Computed values

| Compound | Symmetry | System | Method | Remark | Result |
|---|---|---|---|---|---|
| CHCHCHCC + O → CCHCHCC + OH reaction with all species adsorbed on Ru(101̄1) | - | - | RPBE//rev-vdW-DF2 | - | ΔE‡ from the separately adsorbed reactants 1.26 eV |
| zinc blende SiGe | F4̄3m, cubic | interstitial Fe, an ordered alloy, charge +1, spin 3/2, about C3v symmetry, nucleus: Ge with 4 Si at 2.40 to 2.47 Å and 1 Fe at 2.78 Å, 2.78 Å from the atom with the most spin, mean of 3 alike | hybrid DFT (HSE06) | the isotropic part lacks core polarization | principal HFCC A(⁷³Ge), smallest in magnitude -2.95 MHz; ⁷³Ge A-tensor principal component (second largest in magnitude) -3.04 MHz; ⁷³Ge principal hyperfine coupling constant (largest in magnitude) -4.44 MHz |
| amorphous Al2O3 with 7.2 OH per nm² | - | Mo(CO)6 adsorbed on a full inhibitor layer of 1-octanethiol (bound by OctSH + OH* → C8H17S* + H2O; 4.5 per nm²), less one molecule per cell,, 1.11 nm² cell | r2SCAN+rVV10 | not checked against measurements; one patch of a glass that a learned potential made; the slab has a lower form | energy change on adsorption of the intact molecule (negative if bound) -0.48 eV |
| CH3CHNCH3 adsorbed on Ni/Si-terminated NiSi(111) | - | - | rev-vdW-DF2 | - | ΔE_ZPE upon adsorption 0.07 eV; net atoms-in-molecules (AIM) charge of the adsorbate -1.36 e; change in work function due to adsorption of one adsorbate per 1.16 nm² -0.75 eV; largest harmonic frequency of the adsorbed species 3020 cm-1 |
| beta-Si₃N₄ | - | Si antisite on the N site neighboring a substitutional Hf impurity at the Si site, charge +3, Cs symmetry, local vibrational mode: the 2nd highest of 3 found about its light atoms, mostly of atoms other than the defect's Si, in a phonon gap | HSE06 at r2SCAN's lattice | its lab check passed, but had no case like this; further local modes may be missing; may lie within the host's longitudinal optical band | ω_harm 769 cm-1 |
| amorphous mixed oxide of indium, gallium and zinc in the atomic proportions 4:2:3 | - | O atom (bonded to 3 In and 1 Zn at 1.96 to 2.41 Å), pristine structure from quench run 6 | HSE06 on r2SCAN geometries | such values missed their lab check; a learned potential made the glass | electric quadrupole coupling constant C_Q of the O-17 nucleus 2.74 MHz |
| neutral Sc atom interacting with a neutral I atom in vacuum | - | head-on impact, CM-frame energies, lowest electronic state obtained | scalar-relativistic MP2 | not checked against measurements | turning-point distance for a collision energy of 1 eV 1.971 Å; turning-point distance for a collision energy of 3 eV 1.892 Å; turning-point distance for a collision energy of 10 eV 1.718 Å; turning-point distance for a collision energy of 30 eV 1.479 Å; turning-point distance for a collision energy of 100 eV 1.159 Å; turning-point distance for a collision energy of 300 eV 0.872 Å |
| removal of NCO from gaseous In(NCO)₂ to leave In(NCO) | - | - | CCSD(T)//ωB97X-D3(BJ) | not checked against measurements | bond cleavage energy at 0 K 1.68 eV |
| amorphous oxide of In and Ga in the atomic ratio 1:1 | - | O atom (bonded to 3 In and 1 Ga; to 2 In and 1 Ga without the defect; 3.63 Å from the defect) at interstitial H (charge -1; as a hydroxyl; nearest metals Ga at 2.5 Å, Ga at 2.5 Å, Ga at 2.5 Å, In at 2.5 Å and Ga at 3.1 Å) | HSE06 on r2SCAN geometries | such values missed their lab check; a learned potential made the glass; metals trap two of the electrons, and in HSE06 such forms are almost never as stable as charge +1; includes a lasting rearrangement of the glass | electric quadrupole coupling constant C_Q of the O-17 nucleus 4.77 MHz |
| GaF₃ (011̄2) facet at its site of sixfold coordination | - | reaction Ga* + 3 F* + HCl(g) → Ga vacancy + GaF2Cl(g) + HF(g) at a top Ga atom (originally bonded to 6 F), in-plane supercell area: 2.01 nm2 | r2SCAN+rVV10 | this method missed its lab check on which materials etch | overall reaction energy per removed atom 4.25 eV |
| a-InGaZnO₄ model prepared by cooling at 270 K/ps | - | O atom (bonded to 1 In, 1 Ga and 1 Zn; 2.75 Å from the defect) at interstitial H (charge -1; as H on metal; nearest metals Ga at 1.6 Å, Ga at 2.2 Å, In at 2.2 Å, Ga at 2.8 Å and Zn at 3.0 Å) | DFT (r2SCAN) | such values missed their lab check; a learned potential made the glass; usually not the lowest form at this charge; the sign means little, as η is near 1 | electric quadrupole coupling constant C_Q of the O-17 nucleus 4.79 MHz; electric-field-gradient (EFG) asymmetry η 0.98 |
| protolytic elimination of HF from MoO₂F₂ + N₂H₄ to form MoO₂(NH₂NH)F in the gas phase | - | - | transition-state theory with Eckart tunneling on PBE0-D3(BJ)//ωB97X-D3(BJ) | the same calculation in ωB97M-V missed its lab check on rates | log10 k at 100 °C (high-pressure limit, k in cm³ molecule⁻¹ s⁻¹) -15.6; log10 k at 200 °C (high-pressure limit, k in cm³ molecule⁻¹ s⁻¹) -15.4; log10 k at 300 °C (high-pressure limit, k in cm³ molecule⁻¹ s⁻¹) -15.2; log10 k at 400 °C (high-pressure limit, k in cm³ molecule⁻¹ s⁻¹) -15.0 |
| non-crystalline SiO₂ carrying 4.1 OH per nm² of surface | - | N atom (in a molecule with no bond to the surface; bonded to 2 C and Sn; one of 3 alike) of intact adsorbed Sn(NMe2)4, coverage = 0.69/nm2 | HSE06 ΔSCF on r2SCAN+rVV10 geometries | its lab check passed, but had no case like this; one small patch, and a learned potential made the glass; the surface is metastable, as it has a lower form; at best metastable, as a reacted form is lower | N 1s XPS binding energy referred to the vacuum level of the surface before adsorption and calibrated to a single measured peak 404.14 eV |
| Ge-substituted wurtzite GaN (cation-site fraction 6.25%) with compensating cation vacancies (cation-site fraction 2.08%) | - | zero pressure, single Ga₄₄Ge₃N₄₈ SQS realization, uniform (no nucleation or domain walls) switching through the layered hexagonal structure | r2SCAN+rVV10 | - | transition-state cell volume normalised by the number of cation sites 22.13 Å³; saddle-point c/a ratio 1.432; calculated band gap E_g (at the transition state) 1.67 eV |
| one Ne atom on free-standing graphene with a divacancy whose 4 rim atoms are replaced by O | - | - | HSE06-D3(BJ) on r2SCAN+rVV10 geometries | r2SCAN+rVV10 missed its lab check on the few such cases measured | ΔE_ads in the physisorption well (negative when bound) -0.032 eV |
| reaction Co(iPr-amd)2(g) → Co(s) + HiPr-amd(g) + CH3CCH(g) + 2 CH3CN(g) + 1/2 C2H4(g) + 2 H2(g) | - | HiPr-amd: N,N'-diisopropylacetamidine, iPr-amd: N,N'-diisopropylacetamidinate | ωB97M(2) with measured sublimation enthalpies | the same calculation in ωB97M-V missed its lab check | ΔH(298 K) of reaction 4.11 eV |
| the gas-phase dissociative electron attachment e⁻ + GaBr3(PMe3) → GaBr2(PMe3) + Br⁻ | - | - | ωB97M-V//ωB97X-D3(BJ) | not checked against measurements | 0 K thermochemical limit for the reaction 0.54 eV |
| gaseous tris(N,N'-diisopropylformamidinato)indium (In(iPr-fmd)3) | - | C atom (bonded to 3 H and C; one of 12 alike), in the isolated-molecule limit | r2SCAN+rVV10 | - | internuclear distance of the carbon-hydrogen bond 1.09 Å; bond distance R(C–C) 1.52 Å |
| Si(100)-(2×1), with one OH and one H on each dimer, and every OH on the same side of the row | - | surface Si atom (bonded to 3 Si, and to Ru of the adsorbate; 3.0 Å below the adsorbate-free surface's top heavy atom) beside reacted RuO4 (split into O2Ru (on Si) and 2 × O (on Si)), coverage 0.85 per nm² | r2SCAN on r2SCAN+rVV10 geometries | other products may be lower | ground-state QTAIM charge of Si 0.51 e; Bader charge on Si in the core-hole state, including the charge of the hole -1.22 e |
| a free-standing (001) film of 6 cation layers cut from β (C2/m) Ga2O3 | - | indexed on a 12.2 × 3.0 × 5.8 Å cell, 2×1 cell, with 2 × (O replaced by NH) on each face per 37 Å² cell | one-shot HSE06 on r2SCAN+rVV10 orbitals and geometries | this method missed its lab check; sensitive to the arrangement of H; the k-mesh can miss a band edge | mean bulk-based ionization potential (IP) of the top and bottom surfaces 8.20 eV |
| AuCu3-type Tl₃Y | Pm3̄m, cubic | relaxed using the r2SCAN functional | r2SCAN + Boltzmann transport with a constant relaxation time | this method missed its lab check on Hall coefficients for a constant mean free path; the mean Hall coefficient's sign depends on the scattering that is assumed | 295 K ordinary Hall coeff. (low field, − for electrons, + for holes) -2.76 ×10⁻¹⁰ m³/C |
| CH₃I on Al/Ni-terminated NiAl(110) | - | - | optB88-vdW//rev-vdW-DF2 | the same calculation in rev-vdW-DF2 missed its lab check on binding energies | ΔG of adsorption at 200 °C and a pressure of 10 Pa, harmonic adsorbate model 0.59 eV; ΔG of adsorption at 300 °C and a pressure of 10 Pa, harmonic adsorbate model 0.80 eV; ΔG of adsorption at 400 °C and a pressure of 10 Pa, harmonic adsorbate model 1.01 eV |
| H loss from cyclo[C(O)CH₂CHCHCHCH₂CH₂CH]* to the surface, giving cyclo[C(O)CH₂CHCHCHCHCH₂CH]* + H*, on Cu(111) | - | - | rev-vdW-DF2 | this method missed its lab check | activation energy from the adsorbed reactant 0.78 eV |
| GaF₂⁻ formation by electron attachment to gas-phase GaF₂I with loss of a neutral iodine atom | - | - | B2GP-PLYP-D3(BJ)//ωB97X-D3(BJ) | not checked against measurements | 0 K thermochemical limit for the reaction 0.13 eV |